Computed values

- diamond cubic Si (Fd3̄m, cubic), single vacancy, charge -1, spin 1/2, about C2v symmetry, nucleus: Si with 4 Si at 2.35 to 2.36 Å, 3.99 Å from the atom with the most spin, mean of 4 alike: r2SCAN on HSE06 geometries (remark: not the lowest state that a search found; the ground state is unsure; the isotropic part lacks core polarization) ²⁹Si Fermi contact term -13.2 MHz, axial component b of the ²⁹Si hyperfine tensor (A∥ = a + 2b) -2.17 MHz